Calculated properties

- Pd2Si (palladium silicide) [P-62m], helium interstitial migration: RPBE on rescaled r²SCAN geometries (remark: not checked against measurements) migration energy Em within the (001) plane excluding ZPE 1.72 eV, ZPE-corrected (001) in-plane migration barrier (ZPE from r2SCAN) 1.73 eV
- TaSi2 (tantalum disilicide) [P6222], boron interstitial migration: RPBE on rescaled r²SCAN geometries (remark: not checked against measurements; by separate channels that join only at a higher energy) migration energy Em within the (001) plane excluding ZPE 1.82 eV, ZPE-corrected (001) in-plane migration barrier (ZPE from r2SCAN) 1.79 eV
- Ni2Si (dinickel silicide) [Pnma], sulfur interstitial migration: RPBE on rescaled r²SCAN geometries (remark: not checked against measurements; the small cell strains the interstitial, raising its energy; the small cell strains the saddle, raising its energy; an unconverged hop may be higher) migration energy Em within the (001) plane excluding ZPE 0.42 eV, ZPE-corrected (001) in-plane migration barrier (ZPE from r2SCAN) 0.41 eV
- Ta2N (ditantalum nitride) [P-31m], phosphorus interstitial migration, at rest P takes a site of N and pushes that atom out: r²SCAN (remark: not checked against measurements; the lowest interstitial has a host atom off its site, which may take a high barrier to reach; in the undisturbed crystal it would dissolve less, bind to vacancies more strongly and perhaps move faster; reaching this path from the most stable site may cost more) migration energy Em within the (001) plane excluding ZPE 2.63 eV, Em in the (001) plane (incl. ZPE) 2.60 eV